DFT results

Task: estimate the r²SCAN result for W3Cr (Cmmm).
Answer: mean density of states in a window of roughly ±0.2 eV centred on E_F 0.500 states/eV per atom and avg. Fermi velocity v_F 6.214 10⁵ m/s

Q: What does SOGGA give for Na2MoBr6 (R-3) (under uniaxial strain of -1.5% in the [11-20] direction)?
A: The mean density of states in a window of roughly ±0.2 eV centred on E_F is 0.611 states/eV per atom, the spin polarisation of the electronic states near the Fermi level is 100 % and the largest atomic spin magnetic moment is 1.693 Bohr magnetons.

Task: estimate the r²SCAN result for InRuAs (P-62m).
Answer: mean density of states in a window of roughly ±0.2 eV centred on E_F 0.619 states/eV per atom

Q: What does HSE12 give for orthorhombic RuB2 ((010)-plane biaxial strain: +1%, cell clamped out of plane)?
A: The mean density of states in a window of roughly ±0.2 eV centred on E_F is 0.106 states/eV per atom.

Q: What does HSEsol+SOC give for Zr3Pt2NiGa3 (P-62m)?
A: The mean density of states in a window of roughly ±0.2 eV centred on E_F is 0.183 states/eV per atom.

Q: What does MGGAC give for BiCuO4 (Cmmm) (-0.5% (001) biaxial strain)?
A: The mean density of states in a window of roughly ±0.2 eV centred on E_F is 0.393 states/eV per atom.

Task: estimate the HSE result for SmTlSe2 (R-3m).
Answer: mean density of states in a window of roughly ±0.2 eV centred on E_F 0.853 states/eV per atom, spin polarisation of the electronic states near the Fermi level 71.33 % and largest atomic spin magnetic moment 5.493 Bohr magnetons

Q: What does LDA+SOC give for V2TiSiC4 (P3m1)?
A: The mean density of states in a window of roughly ±0.2 eV centred on E_F is 0.551 states/eV per atom.